First-principles data

crystal	space group	case	functional	result	experiment
rhombohedral IrMgF6	R-3	-	r²SCAN	mass density 5.51 g/cc; energy above the convex hull of competing phases -58 meV/atom; atomisation energy per atom 4.25 eV per atom	-
rhombohedral Ti3HfC4	R-3m	-	r²SCAN	total magnetic moment per atom 0.0 Bohr magnetons per atom	-
triclinic Fe13Ge2	P-1	(010)-oriented surface	r²SCAN	γ_surf 2.0 J/m2	-
orthorhombic CuAgS	Cmcm	-	r2SCAN+rVV10	mass density 6.35 g/cc; energy above the convex hull of competing phases 35 meV/atom; atomisation energy per atom 3.62 eV per atom	density = 6.194 g/cm³ (stromeyerite, X-ray density)
orthorhombic AlMgLa3SrO8	Amm2	-	the RPA on the bulk modulus (on r2SCAN's orbitals)	RPA bulk modulus 156.1 GPa	-
Ba3Hf2O7	I4/mmm	-	r²SCAN	shear elastic modulus 75 GPa; E 189 GPa	-
orthorhombic ZrGaNaO4	Pmc2_1	-	r²SCAN	bulk modulus 125 GPa	-
orthorhombic GaCa2SbS5	Pnma	(011)-oriented surface	r2SCAN+rVV10	IP 5.1 eV	-